Simulation summary

We ran MACE-MPA-0 (machine-learned potential) on Ag₂AuSn (space group Fm3̄m, No. 225) and found that its lowest optical phonon at the zone centre (negative if imaginary) is 72.00 cm⁻¹.

We ran PBEsol on ordered Ga₀.₅Al₁.₅O₃ (space group R3̄, No. 148) (+2% uniaxial strain along [11-20], other dimensions held) (remark: doubtful) and found that its hole mass (harmonic mean over directions) is 1.908 m_e.

When CdSnSi₂O₆ (space group C2/c, No. 15) is calculated with LDA, the mean electron effective mass is 1.69 electron masses.

We ran r²SCAN on ordered AlP₀.₅As₀.₅ (space group R3m, No. 160) (-1% biaxial strain in the (0001) plane) and found that its energy relative to the unstrained cell is 2.625 meV/atom and its mean in-plane stress, positive in tension is -1.917 GPa.

We ran PET-OMat-S (machine-learned potential) on ordered K₀.₅Rb₀.₅CdF₃ (space group Fm3̄m, No. 225) and found that its volume is 18 Å³ per atom.

When InAl2SbAs2 (space group Imm2) is calculated with PET-OMat-S (machine-learned potential), the shear modulus (Hill average) is 28.34 GPa, the Young's modulus (Hill average) is 72.43 GPa, the Poisson's ratio (Hill average) is 0.278, the Vickers hardness (empirical estimate) is 4.280 GPa, the longitudinal speed of sound in a polycrystal is 4.559 km/s and the transverse speed of sound in a polycrystal is 2.529 km/s.

When IrCu₂Al₃ (space group Fmm2, No. 42) is calculated with r²SCAN, the longest distance from Cu to its first shell of neighbours is 2.741 Å.

When ordered Hf₀.₇₅Zr₀.₂₅S₂ (space group C2/m, No. 12) is calculated with rev-vdW-DF2, the hole mass (harmonic mean over directions) is 0.648 m_e.

We ran PBEsol on BaTiS3 (space group P63/mmc) and found that its formation energy is -1.7 eV per atom.

When ordered In₀.₂₅Ga₀.₂₅Al₀.₅Sb (space group P1, No. 1) (Cm order with 54% unlike pairs) is calculated with r²SCAN, the volume is 31 Å³ per atom.

We ran HSE06@PBE on CsNbF6 (space group R-3) (-0.5% uniaxial strain along [0001]) and found that its computed smallest direct gap is 8.316 eV.

When ordered In₀.₂₅Ga₀.₇₅Se₀.₆₂₅S₀.₃₇₅ (space group P3m1, No. 156) (-1.5% biaxial strain in the (0001) plane) is calculated with PBE+D3(BJ), the volume is 24 Å³ per atom.

When Sc₂F₃Cl₃ (space group P6̄m2, No. 187) is calculated with PBEsol (remark: without LO-TO splitting), the highest zone-center phonon frequency is 405 cm⁻¹.

We ran PBEsol on ordered Sn₀.₅Si₀.₂₅Ge₀.₂₅O₂ (space group I4̄, No. 82) and found that its mean electron effective mass is 0.20 electron masses.

When ordered Sn₀.₁Si₀.₄Ge₀.₅ (space group Imm2, No. 44) is calculated with GFN1-xTB (tight binding) (remark: doubtful: the gap is so narrow that the bands may be inverted), the mean electron effective mass is 0.32 electron masses.

When Al₅Co₂MnPtCu (space group Pm, No. 6) is calculated with PBEsol, the mean distance from the Cu site to its 14 nearest neighbours is 2.712 Å.